First-principles data

PBE predicts that Sc2Ag5Al [R-3m] has a density of states N(E) averaged over approximately EF ± 0.2 eV of 0.609 states/eV per atom.
LAK gives hexagonal CaCu5 [#191] a density of states N(E) averaged over approximately EF ± 0.2 eV of 0.405 states/eV per atom.
PBE gives orthorhombic Ag3Cd [#58] ((100)-plane biaxial strain: -0.5%) a density of states N(E) averaged over approximately EF ± 0.2 eV of 0.284 states/eV per atom, a total energy per atom referenced to zero strain of 0.390 meV per atom and a mean in-plane stress (negative in compression) of -0.625 GPa.
PBEsol predicts that cubic BaBiNaNbO6 [#216] (at 8 GPa) has a density of states N(E) averaged over approximately EF ± 0.2 eV of 0.170 states/eV per atom.
optB86b-vdW gives tetragonal Bi2GaTl [#123] ((001)-plane biaxial strain: +1%) (remark: doubtful) a density of states N(E) averaged over approximately EF ± 0.2 eV of 0.441 states/eV per atom and a mean Fermi velocity ⟨vF⟩ of 6.289 10⁵ m/s.
r2SCAN gives Cd3Ga2Ge3C2 [P-6m2] (at 3 GPa) a density of states N(E) averaged over approximately EF ± 0.2 eV of 0.415 states/eV per atom.
r2SCAN predicts that tetragonal Cd3Se2Sn2Te3 [#107] (at 2 GPa) has a density of states N(E) averaged over approximately EF ± 0.2 eV of 0.172 states/eV per atom.
PBEsol+D3 predicts that rhombohedral AuBiIP [#160] has a density of states N(E) averaged over approximately EF ± 0.2 eV of 0.138 states/eV per atom.
rev-vdW-DF2 predicts that trigonal CPtSiSn [#156] (lattice fixed to that of PbSiCSn) has a density of states N(E) averaged over approximately EF ± 0.2 eV of 0.229 states/eV per atom.
r2SCAN predicts that MoAg [P4/nmm] (on the lattice of ZrAg) has a density of states N(E) averaged over approximately EF ± 0.2 eV of 0.894 states/eV per atom and a mean Fermi velocity ⟨vF⟩ of 3.824 10⁵ m/s.
AM05 gives GeBiAsTe4 [I-4m2] (remark: doubtful) a density of states N(E) averaged over approximately EF ± 0.2 eV of 0.317 states/eV per atom.
vdW-DF-C09 predicts that Mg3CuO4 [C2/m] has a density of states N(E) averaged over approximately EF ± 0.2 eV of 0.355 states/eV per atom, a spin polarization ratio near the Fermi energy of -96.73 % and a maximum spin magnetic moment on a single atom of 0.556 Bohr magnetons.